Simulation summary

gaseous HfF(OH)2, name: fluorodihydroxohafnium / binary-encounter-Bethe (BEB) theory on Hartree-Fock orbitals with an ωB97M-V threshold (remark: not checked against measurements; Hartree-Fock's electronic state may differ from DFT's) / total ionisation cross section σ_ion for 8 eV electrons: 0.156 Å² / total ionisation cross section σ_ion for 10 eV electrons: 0.517 Å² / total ionisation cross section σ_ion for 12 eV electrons: 0.819 Å² / total ionisation cross section σ_ion for 15 eV electrons: 1.36 Å² / total ionisation cross section σ_ion for 20 eV electrons: 2.84 Å² / total ionisation cross section σ_ion for 30 eV electrons: 5.30 Å²
gaseous GaMe(NHtBu), name: (tert-butylamido)(methyl)gallium / binary-encounter-Bethe (BEB) theory on Hartree-Fock orbitals with an ωB97M-V threshold (remark: not checked against measurements) / total ionisation cross section σ_ion for 8 eV electrons: 0.137 Å² / total ionisation cross section σ_ion for 10 eV electrons: 0.520 Å² / total ionisation cross section σ_ion for 12 eV electrons: 1.13 Å² / total ionisation cross section σ_ion for 15 eV electrons: 2.65 Å² / total ionisation cross section σ_ion for 20 eV electrons: 6.79 Å² / total ionisation cross section σ_ion for 30 eV electrons: 12.8 Å²
gaseous Ru(C2H4)(CO), name: carbonyl(ethylene)ruthenium / binary-encounter-Bethe (BEB) theory on Hartree-Fock orbitals with an ωB97M-V threshold (remark: not checked against measurements; Hartree-Fock's electronic state may differ from DFT's; a ground state's spin is unsure) / total ionisation cross section σ_ion for 8 eV electrons: 0.199 Å² / total ionisation cross section σ_ion for 10 eV electrons: 0.764 Å² / total ionisation cross section σ_ion for 12 eV electrons: 1.86 Å² / total ionisation cross section σ_ion for 15 eV electrons: 3.55 Å² / total ionisation cross section σ_ion for 20 eV electrons: 6.44 Å² / total ionisation cross section σ_ion for 30 eV electrons: 10.7 Å²
gaseous AlMe(iBu), name: isobutyl(methyl)aluminium / binary-encounter-Bethe (BEB) theory on Hartree-Fock orbitals with an ωB97M-V threshold (remark: not checked against measurements) / total ionisation cross section σ_ion for 8 eV electrons: 0.391 Å² / total ionisation cross section σ_ion for 10 eV electrons: 0.906 Å² / total ionisation cross section σ_ion for 12 eV electrons: 1.54 Å² / total ionisation cross section σ_ion for 15 eV electrons: 3.22 Å² / total ionisation cross section σ_ion for 20 eV electrons: 7.21 Å² / total ionisation cross section σ_ion for 30 eV electrons: 12.7 Å²
gaseous Nb(NEt2), name: (diethylamido)niobium / binary-encounter-Bethe (BEB) theory on Hartree-Fock orbitals with an ωB97M-V threshold (remark: not checked against measurements; Hartree-Fock's electronic state may differ from DFT's) / total ionisation cross section σ_ion for 8 eV electrons: 0.820 Å² / total ionisation cross section σ_ion for 10 eV electrons: 1.99 Å² / total ionisation cross section σ_ion for 12 eV electrons: 3.25 Å² / total ionisation cross section σ_ion for 15 eV electrons: 5.31 Å² / total ionisation cross section σ_ion for 20 eV electrons: 9.25 Å² / total ionisation cross section σ_ion for 30 eV electrons: 14.6 Å²
gaseous ZrCp(NMe2)2, name: (cyclopentadienyl)bis(dimethylamido)zirconium / binary-encounter-Bethe (BEB) theory on Hartree-Fock orbitals with an ωB97M-V threshold (remark: not checked against measurements; Hartree-Fock's electronic state may differ from DFT's) / total ionisation cross section σ_ion for 8 eV electrons: 0.744 Å² / total ionisation cross section σ_ion for 10 eV electrons: 1.84 Å² / total ionisation cross section σ_ion for 12 eV electrons: 3.52 Å² / total ionisation cross section σ_ion for 15 eV electrons: 6.36 Å² / total ionisation cross section σ_ion for 20 eV electrons: 12.7 Å² / total ionisation cross section σ_ion for 30 eV electrons: 22.1 Å²
gaseous SiH(NH2)2, name: diamidohydridosilicon / binary-encounter-Bethe (BEB) theory on Hartree-Fock orbitals with an ωB97M-V threshold (remark: not checked against measurements) / total ionisation cross section σ_ion for 8 eV electrons: 0.162 Å² / total ionisation cross section σ_ion for 10 eV electrons: 0.530 Å² / total ionisation cross section σ_ion for 12 eV electrons: 0.974 Å² / total ionisation cross section σ_ion for 15 eV electrons: 1.94 Å² / total ionisation cross section σ_ion for 20 eV electrons: 3.73 Å² / total ionisation cross section σ_ion for 30 eV electrons: 6.41 Å²
gaseous Cr(CO)5, name: pentacarbonylchromium / binary-encounter-Bethe (BEB) theory on Hartree-Fock orbitals with an ωB97M-V threshold (remark: not checked against measurements; its ionization threshold is unsure; Hartree-Fock's electronic state may differ from DFT's) / total ionisation cross section σ_ion for 8 eV electrons: 0.00693 Å² / total ionisation cross section σ_ion for 10 eV electrons: 0.282 Å² / total ionisation cross section σ_ion for 12 eV electrons: 0.767 Å² / total ionisation cross section σ_ion for 15 eV electrons: 1.42 Å² / total ionisation cross section σ_ion for 20 eV electrons: 3.32 Å² / total ionisation cross section σ_ion for 30 eV electrons: 8.27 Å²
gaseous HfCp, name: (cyclopentadienyl)hafnium / binary-encounter-Bethe (BEB) theory on Hartree-Fock orbitals with an ωB97M-V threshold (remark: not checked against measurements; its ionization threshold is unsure; Hartree-Fock's electronic state may differ from DFT's) / total ionisation cross section σ_ion for 8 eV electrons: 1.28 Å² / total ionisation cross section σ_ion for 10 eV electrons: 2.80 Å² / total ionisation cross section σ_ion for 12 eV electrons: 4.52 Å² / total ionisation cross section σ_ion for 15 eV electrons: 6.51 Å² / total ionisation cross section σ_ion for 20 eV electrons: 9.67 Å² / total ionisation cross section σ_ion for 30 eV electrons: 13.7 Å²
gaseous GeH2(NH3), name: amminedihydridogermanium / binary-encounter-Bethe (BEB) theory on Hartree-Fock orbitals with an ωB97M-V threshold (remark: not checked against measurements) / total ionisation cross section σ_ion for 8 eV electrons: 0.0326 Å² / total ionisation cross section σ_ion for 10 eV electrons: 0.823 Å² / total ionisation cross section σ_ion for 12 eV electrons: 1.72 Å² / total ionisation cross section σ_ion for 15 eV electrons: 3.05 Å² / total ionisation cross section σ_ion for 20 eV electrons: 4.77 Å² / total ionisation cross section σ_ion for 30 eV electrons: 7.02 Å²
gaseous ZrMeCl, name: chloro(methyl)zirconium / binary-encounter-Bethe (BEB) theory on Hartree-Fock orbitals with an ωB97M-V threshold (remark: not checked against measurements; its ionization threshold is unsure; Hartree-Fock's electronic state may differ from DFT's; a ground state's spin is unsure) / total ionisation cross section σ_ion for 8 eV electrons: 0.277 Å² / total ionisation cross section σ_ion for 10 eV electrons: 0.826 Å² / total ionisation cross section σ_ion for 12 eV electrons: 1.52 Å² / total ionisation cross section σ_ion for 15 eV electrons: 3.16 Å² / total ionisation cross section σ_ion for 20 eV electrons: 5.99 Å² / total ionisation cross section σ_ion for 30 eV electrons: 9.21 Å²
gaseous SiBr(OMe)2, name: bromodimethoxosilicon / binary-encounter-Bethe (BEB) theory on Hartree-Fock orbitals with an ωB97M-V threshold (remark: not checked against measurements) / total ionisation cross section σ_ion for 8 eV electrons: 0.00370 Å² / total ionisation cross section σ_ion for 10 eV electrons: 0.267 Å² / total ionisation cross section σ_ion for 12 eV electrons: 0.632 Å² / total ionisation cross section σ_ion for 15 eV electrons: 2.07 Å² / total ionisation cross section σ_ion for 20 eV electrons: 5.07 Å² / total ionisation cross section σ_ion for 30 eV electrons: 9.76 Å²
gaseous Cu(C2H4), name: (ethylene)copper / binary-encounter-Bethe (BEB) theory on Hartree-Fock orbitals with an ωB97M-V threshold (remark: not checked against measurements; Hartree-Fock's electronic state may differ from DFT's) / total ionisation cross section σ_ion for 8 eV electrons: 0.695 Å² / total ionisation cross section σ_ion for 10 eV electrons: 1.34 Å² / total ionisation cross section σ_ion for 12 eV electrons: 1.85 Å² / total ionisation cross section σ_ion for 15 eV electrons: 2.67 Å² / total ionisation cross section σ_ion for 20 eV electrons: 4.11 Å² / total ionisation cross section σ_ion for 30 eV electrons: 6.25 Å²
gaseous MnH, name: manganese monohydride / binary-encounter-Bethe (BEB) theory on Hartree-Fock orbitals with an ωB97M-V threshold (remark: not checked against measurements; Hartree-Fock's electronic state may differ from DFT's; a ground state's spin is unsure) / total ionisation cross section σ_ion for 8 eV electrons: 0.234 Å² / total ionisation cross section σ_ion for 10 eV electrons: 0.713 Å² / total ionisation cross section σ_ion for 12 eV electrons: 1.35 Å² / total ionisation cross section σ_ion for 15 eV electrons: 2.22 Å² / total ionisation cross section σ_ion for 20 eV electrons: 3.24 Å² / total ionisation cross section σ_ion for 30 eV electrons: 4.30 Å²
gaseous SiBr, name: bromosilylidyne radical / binary-encounter-Bethe (BEB) theory on Hartree-Fock orbitals with an ωB97M-V threshold (remark: not checked against measurements) / total ionisation cross section σ_ion for 8 eV electrons: 0.179 Å² / total ionisation cross section σ_ion for 10 eV electrons: 0.638 Å² / total ionisation cross section σ_ion for 12 eV electrons: 1.18 Å² / total ionisation cross section σ_ion for 15 eV electrons: 2.70 Å² / total ionisation cross section σ_ion for 20 eV electrons: 4.77 Å² / total ionisation cross section σ_ion for 30 eV electrons: 7.01 Å²
gaseous ZrI3, name: zirconium triiodide / binary-encounter-Bethe (BEB) theory on Hartree-Fock orbitals with an ωB97M-V threshold (remark: not checked against measurements; Hartree-Fock's electronic state may differ from DFT's) / total ionisation cross section σ_ion for 8 eV electrons: 0.0459 Å² / total ionisation cross section σ_ion for 10 eV electrons: 0.305 Å² / total ionisation cross section σ_ion for 12 eV electrons: 1.85 Å² / total ionisation cross section σ_ion for 15 eV electrons: 6.02 Å² / total ionisation cross section σ_ion for 20 eV electrons: 11.2 Å² / total ionisation cross section σ_ion for 30 eV electrons: 16.7 Å²
gaseous ZrMeF2, name: difluoro(methyl)zirconium / binary-encounter-Bethe (BEB) theory on Hartree-Fock orbitals with an ωB97M-V threshold (remark: not checked against measurements; Hartree-Fock's electronic state may differ from DFT's) / total ionisation cross section σ_ion for 8 eV electrons: 0.0608 Å² / total ionisation cross section σ_ion for 10 eV electrons: 0.346 Å² / total ionisation cross section σ_ion for 12 eV electrons: 0.697 Å² / total ionisation cross section σ_ion for 15 eV electrons: 1.32 Å² / total ionisation cross section σ_ion for 20 eV electrons: 2.96 Å² / total ionisation cross section σ_ion for 30 eV electrons: 5.65 Å²
gaseous Rh(allyl), name: (allyl)rhodium / binary-encounter-Bethe (BEB) theory on Hartree-Fock orbitals with an ωB97M-V threshold (remark: not checked against measurements; Hartree-Fock's electronic state may differ from DFT's) / total ionisation cross section σ_ion for 8 eV electrons: 0.206 Å² / total ionisation cross section σ_ion for 10 eV electrons: 0.784 Å² / total ionisation cross section σ_ion for 12 eV electrons: 1.98 Å² / total ionisation cross section σ_ion for 15 eV electrons: 3.85 Å² / total ionisation cross section σ_ion for 20 eV electrons: 6.90 Å² / total ionisation cross section σ_ion for 30 eV electrons: 11.0 Å²
gaseous ScMe, name: methylscandium / binary-encounter-Bethe (BEB) theory on Hartree-Fock orbitals with an ωB97M-V threshold (remark: not checked against measurements; its ionization threshold is unsure; Hartree-Fock's electronic state may differ from DFT's; spin-contaminated) / total ionisation cross section σ_ion for 8 eV electrons: 0.833 Å² / total ionisation cross section σ_ion for 10 eV electrons: 1.74 Å² / total ionisation cross section σ_ion for 12 eV electrons: 2.66 Å² / total ionisation cross section σ_ion for 15 eV electrons: 3.85 Å² / total ionisation cross section σ_ion for 20 eV electrons: 5.57 Å² / total ionisation cross section σ_ion for 30 eV electrons: 7.36 Å²
gaseous Ge(hmds), name: (bis(trimethylsilyl)amido)germanium / binary-encounter-Bethe (BEB) theory on Hartree-Fock orbitals with an ωB97M-V threshold (remark: not checked against measurements) / total ionisation cross section σ_ion for 8 eV electrons: 0.686 Å² / total ionisation cross section σ_ion for 10 eV electrons: 1.28 Å² / total ionisation cross section σ_ion for 12 eV electrons: 2.21 Å² / total ionisation cross section σ_ion for 15 eV electrons: 4.78 Å² / total ionisation cross section σ_ion for 20 eV electrons: 11.6 Å² / total ionisation cross section σ_ion for 30 eV electrons: 20.9 Å²
gaseous OsMe3, name: trimethylosmium / binary-encounter-Bethe (BEB) theory on Hartree-Fock orbitals with an ωB97M-V threshold (remark: not checked against measurements; Hartree-Fock's electronic state may differ from DFT's) / total ionisation cross section σ_ion for 8 eV electrons: 0.147 Å² / total ionisation cross section σ_ion for 10 eV electrons: 0.597 Å² / total ionisation cross section σ_ion for 12 eV electrons: 1.34 Å² / total ionisation cross section σ_ion for 15 eV electrons: 3.06 Å² / total ionisation cross section σ_ion for 20 eV electrons: 6.83 Å² / total ionisation cross section σ_ion for 30 eV electrons: 11.7 Å²
gaseous Fe(C4H6)(CO), name: (butadiene)(carbonyl)iron / binary-encounter-Bethe (BEB) theory on Hartree-Fock orbitals with an ωB97M-V threshold (remark: not checked against measurements; Hartree-Fock's electronic state may differ from DFT's; spin-contaminated) / total ionisation cross section σ_ion for 8 eV electrons: 0.116 Å² / total ionisation cross section σ_ion for 10 eV electrons: 0.628 Å² / total ionisation cross section σ_ion for 12 eV electrons: 1.21 Å² / total ionisation cross section σ_ion for 15 eV electrons: 2.22 Å² / total ionisation cross section σ_ion for 20 eV electrons: 4.76 Å² / total ionisation cross section σ_ion for 30 eV electrons: 9.10 Å²
gaseous AlH(iBu), name: hydrido(isobutyl)aluminium / binary-encounter-Bethe (BEB) theory on Hartree-Fock orbitals with an ωB97M-V threshold (remark: not checked against measurements) / total ionisation cross section σ_ion for 8 eV electrons: 0.272 Å² / total ionisation cross section σ_ion for 10 eV electrons: 0.771 Å² / total ionisation cross section σ_ion for 12 eV electrons: 1.37 Å² / total ionisation cross section σ_ion for 15 eV electrons: 2.89 Å² / total ionisation cross section σ_ion for 20 eV electrons: 6.28 Å² / total ionisation cross section σ_ion for 30 eV electrons: 10.9 Å²
gaseous W(CO)4(NCMe), name: (acetonitrile)tetracarbonyltungsten / binary-encounter-Bethe (BEB) theory on Hartree-Fock orbitals with an ωB97M-V threshold (remark: not checked against measurements; its ionization threshold is unsure; Hartree-Fock's electronic state may differ from DFT's) / total ionisation cross section σ_ion for 8 eV electrons: 0.544 Å² / total ionisation cross section σ_ion for 10 eV electrons: 2.01 Å² / total ionisation cross section σ_ion for 12 eV electrons: 3.29 Å² / total ionisation cross section σ_ion for 15 eV electrons: 4.80 Å² / total ionisation cross section σ_ion for 20 eV electrons: 8.39 Å² / total ionisation cross section σ_ion for 30 eV electrons: 15.1 Å²